DFT results

We ran r²SCAN+rVV10 on Lu2InS in R-3m, no. 166 and found that its near-Fermi-level density of states (DOS, window half-width ≈ 0.2 eV) is 0.392 states/eV per atom and its average electron speed at the Fermi level is 5.594 10⁵ m/s.

We ran SevenNet-0 (machine-learned potential) on AgPbCl3 in Pm, no. 6 (remark: without LO-TO splitting) and found that its top zone-centre optical mode is 206 cm⁻¹.

We ran vdW-DF2 on ScGa3InN5 in Imm2 (remark: doubtful: the cell and its end members may not have kept one structure) and found that its alloy formation enthalpy from the Immm parent compounds Sc4InN5 and Ga4InN5 is 10.61 meV/atom.

We ran r²SCAN+D3(BJ)-ATM on InAl3PAs3 in Pmm2, no. 25 ([010] axis strained uniaxially by -3%) and found that its lowest zone-center optical phonon frequency (negative if imaginary) is 59.05 cm⁻¹, its average electronic part of the relative permittivity is 8.630 and its n∞ (orientational average) is 2.938.

We ran r²SCAN+D4 on CuAgB2S2Se2 in C2, no. 5 and found that its harmonic mean of the directional hole effective masses is 0.793 m₀, its max. Γ phonon freq. (computed cell) is 648.2 cm⁻¹ and its alloy formation enthalpy from the I212121 parent compounds CuBSSe and AgBSSe is 32.16 meV/atom.

We ran HSE06 on SnSi4C5 in Imm2, no. 44 and found that its me* is 0.29 m₀.

We ran PBEsol+D3 on NaRb2TeF in P4/mmm, no. 123 and found that its computed energy band gap is 1.26 eV.

When SrZnSi in P63/mmc, no. 194 (lattice fixed to that of BaZnSi) is calculated with r2SCAN, the e-ph resistivity at 300 K (I ∥ ab) is 74.04 μΩ·cm, the c-axis resistivity due to electron-phonon scattering at 300 K is 256.8 μΩ·cm, the electron-phonon interaction constant lambda is 0.394 and the 300 K electron mean free path is 5.265 nm.